Simulation summary

barium monoferrite (Fe₂BaS₄), neutral V_Fe defect, 28-atom cell / PBEsol+U / total spin moment per cell 2 Bohr magnetons / max. atomic spin moment ms 3.476 Bohr magnetons